First-principles data

Task: estimate the r2SCAN+rVV10 result for Ba2InSbSe5 (Cmc21).
Answer: magnetic moment 0.00 μB per atom